Computed values

[r2SCAN + spin-orbit coupling] Sc₂CrAlC in P4/mmm: magnetocrystalline anisotropy coefficient = -0.21 MJ/m³, magnetocrystalline energy = -0.11 meV per magnetic atom